{"compound": "BiCuOSe", "space_group": "P4/nmm", "method": "PBEsol, harmonic", "top of the phonon spectrum calculated with PBEsol [cm⁻¹]": 478, "most negative imaginary-mode wavenumber calculated with the PBEsol functional (0 if none) [cm⁻¹]": 0, "lowest Γ-point optical phonon frequency (PBEsol, negative if imaginary) [cm⁻¹]": 52}